{"formula": "M-phase (P21/c) Hf0.5Zr0.5O2 (001) film with 6 layers of metal ions and vacuum on both sides", "case": "Hf and Zr alternating by plane, 2×1 in-plane cell, bare surfaces, substitutional Lu on Hf (2) and O vacancies (1) per 53 Å² cell, dopants in the subsurface cation layer at the face with the lower undoped vacuum level", "xc": "LDA on r²SCAN+rVV10 geometries", "remark": "the same calculation in r2SCAN+rVV10 missed its lab check", "Lu segregation energy from the middle of the slab, negative values favourable [eV per Lu]": -0.096}